First-principles data

DFT (PBEsol) gives the neutral W vacancy in CWZr (P3m1) (27-atom supercell) a mean outward relaxation of the nearest neighbours around the defect of 0.063 Å and a maximum host-atom displacement of 0.084 Å.

DFT (PBE) gives Co2NiSi6(100) (Immm) (5.7 Å thick) a workfunction of 4.87 eV.

DFT-LDA gives AlCMnSc2 (P4/mmm) (remark: doubtful: it includes the strain energy of another functional's geometry) an alloy formation enthalpy from the Pm-3m parent compounds Mn3AlC and Sc3AlC of -84.32 meV per atom.

DFT (PBE) predicts that the (010) surface of SnGeO4 (Cmmm) (6.6 Å film) has an ionization energy of 7.66 eV.

SevenNet-l3i5 (machine-learned potential) gives Sn substituting for Si (site 1 of 4) in TiTaSi4 (C2) (1 in 20) an energy of substitution of 1.21 eV.

PBE0 predicts that Si2Sn (I41/amd) has a calculated direct gap Eg,dir of 1.317 eV.

GW (G0W0@PBEsol) predicts that Cl6LaY (P-6) has a calculated E_gap of 6.93 eV.

DFT-LDA predicts that a two-dimensional crystal of S3Ti (P21/m) (number of layers: 3) has an ionization energy of 5.53 eV.

DFT (PBEsol) gives In3Sr(0001) (P63/mmc) (5.0 Å thick) a specific surface energy of 0.60 J m⁻².

HSE06@PBE gives a two-dimensional crystal of H2O2Zn (P-3m1) (number of layers: 2) a calculated E_gap of 4.22 eV.

HSE06@PBE gives a two-dimensional crystal of BiSbTe3 (R3m) (1L) (remark: doubtful) an electron affinity of 4.05 eV.

DFT (PBE) gives the (010) surface of MgCu2O3 (Pmmn) (9.5 Å film) a net spin moment of 0.11 μ_B/atom.

r²SCAN+D3(BJ) gives RbK3Bi8 (P-4m2) (remark: doubtful: it includes the strain energy of another functional's geometry) an alloy formation enthalpy from the Fd-3m parent compounds KBi2 and RbBi2 of 0.794 meV per atom.

r2SCAN meta-GGA gives a P-for-Si substitution (site 2 of 3) in C5GeSi5Sn (R3) (1 of 10 replaced) an energy of substitution of 1.25 eV.

DFT (PBE) gives the neutral W vacancy in Ta7W (Im-3m) (Ta-rich limit, 32-atom supercell) an E_form of 3.34 eV.

revPBE predicts that neutral interstitial O in CuFe2O6Sr3 (P4/mmm) (48-atom supercell) (remark: doubtful) has a net magnetic moment of the simulation cell (spin only) of 26.97 Bohr magnetons.

DFT (PBE) predicts that the neutral Zr vacancy in cubic BaO3Zr (40-atom supercell) has a mean outward relaxation of the nearest neighbours around the defect of 0.111 Å and a maximum host-atom displacement of 0.131 Å.

DFT (PBE) gives GeMg2O8SiZn2 (Imm2) a calculated E_gap of 2.31 eV.

PW91 gives Cr2MnO4 (Fd-3m) (remark: not the ground state) a formation energy of -1.85 eV per atom.

r2SCAN meta-GGA predicts that an Y-for-Th substitution in B4ThW (Cmmm) (1 of 4 replaced) has an energy of substitution of -0.32 eV.

r2SCAN meta-GGA gives P substituting for C in TaSiC2 (P-4m2) (1 in 16) (remark: doubtful: it includes the strain energy of another functional's geometry) an energy of substitution of -0.31 eV.

DFT (PBE) predicts that neutral Li in an interstitial position in Pb2Se3Sn (P-3m1) (24 atoms per supercell, pure elements as reference) (remark: doubtful: it includes the strain energy of another functional's geometry) has an E_form of -0.01 eV.

PBEsol+D3(BJ) predicts that β-Ga2O3(100) (C2/m) (6.0 Å thick) has an ionization energy of 7.08 eV.

DFT (PBEsol) gives AsGa3Sb2(010) (Imm2) (19.0 Å thick) an ionization energy of 4.54 eV.